Simulation summary

1. Zr3ZnO (zirconium zinc oxide) (Cmcm): r²SCAN EPC constant λ 0.50, relative contribution of the three lowest phonon branches to λ 25 %, T_c 1.3 K, superconducting critical temperature T_c (anisotropic calculation) 1.4 K, Tc (McMillan) 1.5 K, T_c^AD 1.5 K
2. TaNbPt2 (Cmmm): r²SCAN EPC constant λ 0.33, relative contribution of the three lowest phonon branches to λ 27 %, T_c 0.00 K, superconducting critical temperature T_c (anisotropic calculation) 0.13 K, γ (with electron-phonon mass enhancement) 6.6 mJ/(K² mol of formula units), density of states at the Fermi level for both spins 0.53 per eV per atom